First-principles data

r2SCAN+U+rVV10 run on Bi6Cu5O12 (P-1) finished: modulus of elasticity in shear = 24 GPa, modulus of elasticity in tension = 63 GPa
HSE06 hybrid DFT run on La5YTi6Sb6O36 (C2) finished: cell volume per atom = 13 Å^3/atom
RPBE run on (001) tetragonal thorium diarsenide surface finished: N adsorption energy (RPBE) = 0.81 eV
r2SCAN meta-GGA run on Pd5Hg2Sb (P4/mmm) finished: density = 13.00 g/cm3, energy relative to competing phases = 42 meV/atom, atomization energy per atom = 3.28 eV/atom, electronic density of states at the Fermi level N(E_F) = 0.44 per eV per atom
HSE06 hybrid DFT run on TiSi11N16 (Pm) finished: calculated bandgap = 4.1 eV
r2SCAN+U run on Cu17Mg7O24 (Pmm2) finished: cell volume per atom = 10 Å^3/atom
r2SCAN meta-GGA run on Ti6NbV7S26 (P-3), (10-10) surface finished: specific surface energy = 0.4 J m-2
r2SCAN+rVV10 run on Li2MgSnSe4 (I-4) finished: net magnetization = 0.0 μB per atom
the study of doping limits (r2SCAN, against HSE06's band edges) run on CaCdO2 (R-3m) finished: p-type dopability limit above the valence band edge = 0.41 eV, n-type doping limit below the conduction band minimum = -0.05 eV
r2SCAN meta-GGA run on NaBiHf2O6 (R3) finished: modulus of elasticity in shear = 72 GPa, modulus of elasticity in tension = 181 GPa
r2SCAN meta-GGA run on Cs2MgTe2 (Ibam) finished: heat of formation = -1.3 eV/atom
r2SCAN meta-GGA run on thiospinel ZnCo2S4 finished: density = 4.70 g/cm3, energy relative to competing phases = 5 meV/atom, atomization energy per atom = 3.89 eV/atom